Simulation summary

r2SCAN+rVV10 gives Sr₂RhSi [R3m, #160] a mean Bader atomic volume of strontium of 35.9 Å³, a mean Bader atomic volume of rhodium of 30.2 Å³ and a mean Bader atomic volume of silicon of 22.7 Å³.